Formula & Symmetry & Case & Functional & Remark & Result \\
\hline
Ba4Cu4Co2O4SeS3 & Amm2 & - & HSE & doubtful: it includes the strain energy of another functional's geometry & mixing energy relative to Ba2Cu2CoO2S2 and Ba2Cu2CoO2Se2 in the I4/mmm structure 2.111 meV/atom \\
CaMgP2Se6 & - & neutral Mg-on-Se antisite in a sheet, 30-atom cell & GGA-PBEsol & - & theoretical widest DOS gap near the Fermi level EF 1.136 eV; theoretical HOMO-LUMO gap 1.136 eV \\
Mo5RuPtAl & Pmm2 & nickel replacing platinum (Ni_Pt), 1 of 4 replaced & r²SCAN & - & a 4.902 angstrom; unit-cell edge length b 4.930 angstrom; lattice constant c 4.948 angstrom; ⟨dNN⟩ (dopant site, 12-fold coordination) 2.723 angstrom; relative variation of the volume per atom -1.011 % \\
LaTiGe & P4/nmm & (100) surface, 4.1 Å thick film & PBEsol+DMFT & - & max. long-lived d moment (PM state) 0.717 Bohr magnetons; maximum instantaneous local moment of a d shell 1.763 Bohr magnetons; ratio of the quasiparticle effective mass to the band mass 1.504 \\
Ti6GaN & R-3 & (11-20) surface, 7.7 Å film & PET-MAD-S 1.6 (machine-learned potential) & - & surface energy 2.26 J/m^2 \\
BaSbAs & P3m1 & aluminum replacing arsenic (Al_As), 1 of 9 replaced & optB88-vdW & doubtful: it includes the strain energy of another functional's geometry & ΔE_sub 0.11 eV \\
ZrTiCoPd & P4mm & - & HSE & - & DOS within ~0.2 eV of EF 0.688 states/eV per atom; mean Fermi speed 2.917 10⁵ m/s \\
Cu5Al2Si & I4/mmm & (100) surface, 5.6 Å thick film & DFT-LDA & - & DOS within ~0.2 eV of EF 0.386 states/eV per atom \\
Sc2ZrN2 & R-3m & (11-20) surface, 8.0 Å film & GGA-PBEsol & - & DOS within ~0.2 eV of EF 0.731 states/eV per atom \\
Tl2Cu2ZrS4 & C2/m & - & r²SCAN+SOC & doubtful: it includes the strain energy of another functional's geometry & E_form -0.89 eV per atom \\
orthorhombic CaZrO3 & Pnma & P substituting for O (4-fold site), 1 in 24 & DD-RSH-CAM & - & theoretical HOMO-LUMO gap 2.635 eV; M_tot per cell 1 Bohr magnetons; maximum atom-resolved spin moment 0.350 Bohr magnetons \\
Cu4ZnCoPb2Se8 & Amm2 & - & optB88-vdW & - & net magnetic moment μ 0.09 μB per atom \\
CaTl2Br4 & P-1 & neutral Tl vacancy, 35-atom cell & GGA-PBEsol & - & mean radial shift ⟨Δr⟩ of the defect's first neighbours (negative if inward) 0.024 angstrom; max. displacement of host atoms 0.438 angstrom \\
VSn2 & - & film with its surfaces parallel to the (0001) planes, thickness ~7 Å, Pb replacing the outermost Sn atoms & HSE12s & doubtful & DOS within ~0.2 eV of EF 0.384 states/eV per atom; spin polarization near the Fermi level -40.75 % \\
B4P2AsSb & Cm & (010) surface, 8.4 Å film & HSE03 & - & electron affinity (EA) 4.67 eV \\
Zr5AgIn4 & P4/mmm & (101) surface, 9.2 Å thick film & vdW-DF3-opt1 & - & DOS within ~0.2 eV of EF 0.936 states/eV per atom \\
CaPdO3 & Cmcm & - & HSE & - & theoretical bandgap energy 2.44 eV \\
ZrSHCl & R3m & - & mBEEF & - & theoretical minimum direct energy gap 2.621 eV \\
HfPd5Cu2 & C2/m & neutral vacant copper site (Va_Cu), 32-atom cell, chemical potentials of the pure elements & optPBE-vdW & doubtful: it includes the strain energy of another functional's geometry & E_f 0.79 eV \\
Sc2Ag & C2/m & - & r²SCAN & - & DOS within ~0.4 eV of EF 1.381 states/eV per atom \\
WAl & Fd-3m & (001) surface, 10.9 Å film & GGA-PBEsol & doubtful & DOS within ~0.2 eV of EF 0.570 states/eV per atom \\
ScRuGa3 & Pm-3m & tin replacing gallium (Sn_Ga) (14-fold site), 1 of 18 replaced & r²SCAN+D3(BJ)-ATM & - & ΔE_sub -0.05 eV \\
CrFe2Al & P4/mmm & (110) surface, 7.8 Å thick film & rev-vdW-DF2 & - & work function Φ 5.04 eV \\
ScV2Ga4 & I4/mmm & - & HSE & doubtful: it includes the strain energy of another functional's geometry & E_form -0.50 eV per atom \\